Simulation summary

KAs4O6Br (space group P6/mmm) by r2SCAN+rVV10 => hole mass (in the ab plane) 0.83 m_e, hole mass (along c) 3.6 m_e
CaYCuSe3 (space group Cmcm) by r2SCAN => hole mass (along c) 0.55 m_e, hole mass (along a) 1.0 m_e, hole mass (along b) 2.1 m_e
C5H2N2O6U (space group #15) by r2SCAN+rVV10 => hole mass (along c) 12 m_e
Rb3Cm(PO4)2 (space group #164) by r2SCAN => hole mass (in the ab plane) 8.0 m_e, hole mass (along c) 19 m_e
BiCl6CoRb (space group #5) by r2SCAN+U+rVV10 => hole mass (along b) 5.5 m_e, hole mass (at 13° from c) 6.9 m_e, hole mass (at 13° from the normal to the bc plane) 8.8 m_e
Ag2F8InNa (space group #97) by r2SCAN => hole mass (along c) 34 m_e
Cr3K3O8Ti (space group #166) by r2SCAN+U => hole mass (in the ab plane) 4.6 m_e
alpha-MoO3·H2O by r2SCAN+rVV10 => hole mass (at 16° from [1−10]) 2.4 m_e, hole mass (at 23° from [110]) 4.9 m_e, hole mass (at 20° from the normal to the ab plane) 11 m_e
In2S4Sn (space group #63) by r2SCAN => hole mass (along a) 0.21 m_e, hole mass (along b) 0.73 m_e, hole mass (along c) 1.3 m_e
GePdS2Se (space group #12) by r2SCAN+rVV10 => hole mass (along [101]) 0.71 m_e, hole mass (along b) 1.4 m_e, hole mass (at 21° from c) 1.5 m_e
Cs2O3Pu (space group #36) by r2SCAN => hole mass (along c) 1.6 m_e
C38H30S2 (space group P-1) by r2SCAN+rVV10 => hole mass (at 5° from [11−1]) 0.81 m_e, hole mass (at 29° from the normal to the bc plane) 2.0 m_e, hole mass (at 25° from b) 36 m_e
CsPaV2O8 (space group P-3m1) by r2SCAN => hole mass (in the ab plane) 2.8 m_e, hole mass (along c) 4.5 m_e
Br4I2Tl2U (space group #12) by r2SCAN+U => hole mass (at 13° from the normal to the bc plane) 2.4 m_e, hole mass (at 13° from c) 5.5 m_e, hole mass (along b) 6.3 m_e
CsCuAl2Br8 (space group P-3) by r2SCAN+rVV10 => hole mass (in the ab plane) 16 m_e, hole mass (along c) 27 m_e
Cl7Cs3Hg2 (space group #139) by r2SCAN+rVV10 => hole mass (in the ab plane) 0.49 m_e